Calculated properties

Q: What does r2SCAN+rVV10//rev-vdW-DF2 give for the reaction AlHF2* → AlF2* + H* on W(110) (remark: the same calculation in rev-vdW-DF2 missed its lab check)?
A: The activation energy from the adsorbed reactant is 0.01 eV and the transition-state energy referenced to the vapour-phase reactant is -2.92 eV.

Task: estimate the optB88-vdW//rev-vdW-DF2 result for the reaction (CH3)3CNH2* → (CH3)3CNH* + H* on Si-terminated Mo5Si3(110) (remark: the same calculation in rev-vdW-DF2 missed its lab check).
Answer: activation energy from the adsorbed reactant 0.79 eV and transition-state energy referenced to the vapour-phase reactant -0.32 eV

Q: What does RPBE//rev-vdW-DF2 give for the elementary step SiI3CH3* + * → SiI2CH3* + I* on NbSi2(10-12) with Si termination (remark: an adsorbed state has a lower form, perhaps behind a barrier; the reactant is unbound in this method, so this means little)?
A: The activation energy from the adsorbed reactant is 0.31 eV.

Task: estimate the rev-vdW-DF2 result for cyclo[CCHCH(O)CHCHCH]* + * → cyclo[CCCH(O)CHCHCH]* + H* over Ir(211) (remark: this method missed its lab check).
Answer: activation energy from the adsorbed reactant 0.47 eV

Q: What does r2SCAN+rVV10//rev-vdW-DF2 give for hfac* → CF3C(O)CC(CF3)O* + H* on the Rh(111) surface (hfac: hexafluoroacetylacetonate) (remark: the same calculation in rev-vdW-DF2 missed its lab check; the slab's lower magnetic state isn't used)?
A: The activation energy from the adsorbed reactant is 0.91 eV.

Q: What does optB88-vdW//rev-vdW-DF2 give for the reaction Ti(CH3CH(CH3)OH)(CH3CH(CH3)O)N* → Ti(CH3CH(CH3)O)N* + CH3CH(CH3)OH* on N/Ti-terminated TiN(100) (remark: the same calculation in rev-vdW-DF2 missed its lab check; the top lies below the separated reactants or products)?
A: The activation energy from the adsorbed reactant is 0.68 eV.

Q: What does optB88-vdW//rev-vdW-DF2 give for the elementary step SiH2CH3* + * → CH3* + SiH2* on Si-terminated TiSi2(111) in the C54 phase (remark: the same calculation in rev-vdW-DF2 missed its lab check)?
A: The activation energy from the adsorbed reactant is 0.88 eV.

Task: estimate the r2SCAN+rVV10//rev-vdW-DF2 result for the H-transfer step from adsorbed CCHCCH2O to the Ru(10-11) surface, CCHCCH2O* → CCHCCHO* + H* (remark: the same calculation in rev-vdW-DF2 missed its lab check).
Answer: activation energy from the adsorbed reactant 0.41 eV

Task: estimate the RPBE//rev-vdW-DF2 result for CH3CH2OH(a) → CH3CHOH(a) + H(a) on the Mo(110) surface with a preadsorbed fluorine density of 10.7 atoms/nm² (lateral cell area: 1.12 nm²) (remark: the layer has a lower arrangement that the search missed; the barrier may be too high, as the path starts above the reactants' lowest state; the layer rearranges into a higher form than its reference, and a lower one may exist).
Answer: activation energy from the adsorbed reactant 1.58 eV and change in apparent activation energy relative to the clean surface, both measured from the gas phase 0.48 eV

Task: estimate the r2SCAN+rVV10//rev-vdW-DF2 result for the reaction SiH3SiH2SiH2* → SiH2SiH2* + SiH3* on Si-terminated PtSi(011) (axes b < a < c) (remark: the same calculation in rev-vdW-DF2 missed its lab check).
Answer: activation energy from the adsorbed reactant 0.47 eV

Q: What does optB88-vdW//rev-vdW-DF2 give for OH* → H* + O* on Si-terminated NiSi2(111) (remark: the same calculation in rev-vdW-DF2 missed its lab check)?
A: The activation energy from the adsorbed reactant is 1.50 eV.

Task: estimate the r2SCAN+rVV10//rev-vdW-DF2 result for the reaction Si(CH3)(N(C(CH3)(NCH(CH3)2))(CH(CH3)2))* → SiN(C(CH3)(NCH(CH3)2))(CH(CH3)2)* + CH3* on Cu(111) (remark: the same calculation in rev-vdW-DF2 missed its lab check).
Answer: activation energy from the adsorbed reactant 1.21 eV

Task: estimate the optB88-vdW//rev-vdW-DF2 result for the reaction AlCpCl2* → AlCpCl* + Cl* on Al-terminated γ-TiAl(110) (remark: the same calculation in rev-vdW-DF2 missed its lab check; the top lies below the separated reactants or products).
Answer: activation energy from the adsorbed reactant 0.14 eV and transition-state energy referenced to the vapour-phase reactant -1.92 eV

Q: What does RPBE//rev-vdW-DF2 give for Al(CH3)3* → Al(CH3)2* + CH3* on Al/Sc-terminated Al3Sc(111) with 10.3 Sc/nm² preadsorbed (lateral cell area: 1.16 nm²) (remark: the surface itself rearranges; the program warned about an electronic state; the barrier may be too high, as the path starts above the reactants' lowest state)?
A: The activation energy from the adsorbed reactant is 0.81 eV.

Task: estimate the optB88-vdW//rev-vdW-DF2 result for the reaction OH* → H* + O* on Si-terminated IrSi(011) (axes b < a < c) (remark: the same calculation in rev-vdW-DF2 missed its lab check).
Answer: activation energy from the adsorbed reactant 1.46 eV

Q: What does optB88-vdW//rev-vdW-DF2 give for the reaction Mo((CH3)3CN)2(N(CH3)2)* → Mo((CH3)3CN)2* + N(CH3)2* on Si-terminated hexagonal MoSi2(10-11) (remark: the same calculation in rev-vdW-DF2 missed its lab check)?
A: The activation energy from the adsorbed reactant is 0.27 eV.

Q: What does r2SCAN+rVV10//rev-vdW-DF2 give for the reaction Ni(iPr-dad)* → Ni* + iPr-dad* on Ni/Si-terminated NiSi(111) (iPr-dad: 1,4-diisopropyl-1,4-diazabutadiene) (remark: the same calculation in rev-vdW-DF2 missed its lab check; the barrier may be too low, as DFT didn't follow the whole path; the barrier may be far too high, as the path may not begin at the reactant's lowest pose)?
A: The activation energy from the adsorbed reactant is 1.14 eV.

Task: estimate the RPBE//rev-vdW-DF2 result for splitting of chemisorbed COH into adsorbed CO and a hydrogen adatom on Al-terminated θ-CuAl2(001).
Answer: activation energy from the adsorbed reactant 1.22 eV

Task: estimate the optB88-vdW//rev-vdW-DF2 result for Ta(NH)F4* decomposition to TaF4* and NH* over the N-terminated (10-11) facet of epsilon-TaN (remark: the same calculation in rev-vdW-DF2 missed its lab check).
Answer: activation energy from the adsorbed reactant 0.51 eV

Task: estimate the RPBE//rev-vdW-DF2 result for the reaction Ta((CH3)3CN)(N(CH3)2)3* → Ta((CH3)3CN)(N(CH3)2)2* + N(CH3)2* on Al-terminated Al3Ta(110) (remark: the reactant is unbound in this method, so this means little).
Answer: activation energy from the adsorbed reactant 0.45 eV

Task: estimate the r2SCAN+rVV10//rev-vdW-DF2 result for the reaction Ni(CH3CH(CH2)CH3)(tmeda)Cl* → Ni(CH3C(CH2)CH3)(tmeda)Cl* + H* on Al/Ni-terminated NiAl(110) (tmeda: tetramethylethylenediamine) (remark: the same calculation in rev-vdW-DF2 missed its lab check).
Answer: activation energy from the adsorbed reactant 1.36 eV

Q: What does optB88-vdW//rev-vdW-DF2 give for the splitting of Al(CH3)2Cl2* into Al(CH3)Cl2* and CH3* on the RuAl(100) surface with aluminum as the outermost layer (remark: the same calculation in rev-vdW-DF2 missed its lab check)?
A: The activation energy from the adsorbed reactant is 0.30 eV.

Q: What does rev-vdW-DF2 give for the loss of one H atom from adsorbed SiHCl3 to the Co/Si-terminated CoSi(100) surface, leaving SiCl3* and H* (remark: this method missed its lab check; a pose with a barely broken bond is lower; it probably has a faster way to split; an earlier saddle may be higher; further bonds break past the saddle)?
A: The activation energy from the adsorbed reactant is 0.01 eV.

Q: What does r2SCAN+rVV10//rev-vdW-DF2 give for the reaction SiI3N(C(CH3)(NCH(CH3)2))(CH(CH3)2)* → iPr-amd* + SiI3* on Ni-terminated δ-Ni2Si(100) (axes b < a < c) (iPr-amd: N,N'-diisopropylacetamidinate) (remark: the same calculation in rev-vdW-DF2 missed its lab check; a lower, chelated state may have been missed; the path may rise further; only an estimate, as no saddle converged; further bonds break past the saddle)?
A: The activation energy from the adsorbed reactant is 0.07 eV.